When triclinic PdPtS₄O₁₀ in P1̄, triclinic is calculated with rVV10, the D_calc is 4.157 g/cc, the ⟨d_NN⟩ is 1.620 Å, the a is 6.261 Å, the unit-cell parameter b is 6.474 Å, the lattice parameter c is 6.600 Å and the average S-site bond length (3 nearest neighbors) is 1.595 Å. We ran rev-vdW-DF2 on As2I2F11 in C2 and found that its calculated energy band gap is 0.0 eV. When trigonal Cd₂Zn₂S₃Se in P3m1, trigonal (+3% biaxial strain parallel to (0001)) is calculated with Stillinger-Weber (force field) (remark: without LO-TO splitting), the ω_max(Γ) is 460 1/cm. We ran GGA-PBEsol on Ag2Cu2Al in R3m (+1.6% biaxial strain in the (0001) plane, other dimensions held) and found that its DOS within ~0.2 eV of E_F is 0.308 states/eV per atom, its total energy per atom referenced to zero strain is 5.940 meV per atom and its direction-averaged in-plane stress σ_ip (positive for tension) is 4.176 GPa.